First-principles data

* Ag1 Al1 O8 Pt3 [R3m, no. 160]: PBE effective mass of electrons 1.08 m_0
* SnSiGe2 [P-4m2], +1.2% uniaxial strain along [001]: r²SCAN lowest q = 0 optical phonon frequency ν_opt (minus sign if imaginary) 49.62 cm⁻¹
* Al2 O6 Pb1 Ti1 [P4/mmm, no. 123]: PBEsol formation energy from the elements -2.27 eV per atom
* Ge1 P4 Si1 Zn2 [Pc, no. 7]: LDA mean atomic volume 18.7 Å3/atom
* Nb2S2SeTe [P3m1]: LAK density of electronic states g(E) within roughly 0.2 eV on either side of the Fermi level 0.936 states/eV per atom
* body-centered cubic Pd: AM05 density of electronic states g(E) within roughly 0.2 eV on either side of the Fermi level 1.234 states/eV per atom, mean magnitude of the group velocity on the Fermi surface 4.949 10⁵ m/s, relative total energy (I4/mmm phase taken as zero) 3.23 meV/atom
* Bi1 Ga1 P1 Sb1 [Pmm2, no. 25]: LDA density of electronic states g(E) within roughly 0.2 eV on either side of the Fermi level 0.372 states/eV per atom, mean magnitude of the group velocity on the Fermi surface 5.700 10⁵ m/s
* Ge3 O8 Ti1 [Immm, no. 71]: r²SCAN calculated band gap 2.05 eV
* Au1 Pt1 [P-6m2, no. 187], -0.5% uniaxial strain along [0001]: r²SCAN lattice constant a 2.807 Å, cell parameter along the c axis 4.805 Å, calculated density 19.85 g/cm3, average nearest-neighbour interatomic distance 2.807 Å, shortest Au nearest-neighbour distance 2.807 Å, maximum first-shell Au–neighbour separation r_max 2.898 Å
* Mg1 Se2 Zn1 [P4/mmm, no. 123], +2.25% shear strain between [110] and [001]: LDA mean magnitude of the group velocity on the Fermi surface 3.395 10⁵ m/s
* Cl6 Ga1 Li1 Pd1 [P-31c, no. 163]: PBEsol mean atomic volume 19.5 Å3/atom
* B2 Ga1 In1 N4 [P3m1, no. 156]: HSE06 calculated band gap 2.02 eV